Calculated properties

When orthorhombic Mn3Co3Sn2 (space group No. 38) is calculated with DFT (PBE), the volume is 13.8 Å³/atom.

We ran GFN1-xTB (tight binding) on InGaN2 (space group Cm) and found that its volume is 14.9 Å³/atom.

When orthorhombic Mn3Fe9Co4 (space group No. 47) (+0.75% [001] uniaxial strain) is calculated with SevenNet-l3i5 (machine-learned potential), the volume is 11.4 Å³/atom.

We ran DFT (PBEsol) on GeSi2C2Sn (space group Imm2) (at 9 GPa) and found that its volume is 14.1 Å³/atom.